bare Si0.5Ge0.5(100), with buckled dimers (p(2×2)) versus amorphous SiO2 with 4.1 OH per nm², initial uptake of SiH3Cl with no inhibitor, precursor pressure of 10 Pa by transition-state theory on optB88-vdW//r2SCAN+rVV10 (no better than guessing on published processes) (remark: r2SCAN+rVV10 missed its lab check on sticking probabilities; first steps on ideal surfaces, not a film's selectivity; one patch of a glass that a learned potential made; the limits are for a further step that takes 1 s or no time; the slab has a lower form; this approach missed its lab check on selectivity; uptake on bare SiGe may be too low) => lower limit of log10 of the uptake-rate selectivity for bare SiGe over SiO2 at 400 °C 4.1, lower limit of log10 of the uptake-rate selectivity for bare SiGe over SiO2 at 500 °C 2.1, lower limit of log10 of the uptake-rate selectivity for bare SiGe over SiO2 at 600 °C 0.5, upper bound of the log10 uptake rate on bare SiGe relative to SiO2 at 400 °C 7.8, upper bound of the log10 uptake rate on bare SiGe relative to SiO2 at 500 °C 7.2, upper bound of the log10 uptake rate on bare SiGe relative to SiO2 at 600 °C 6.8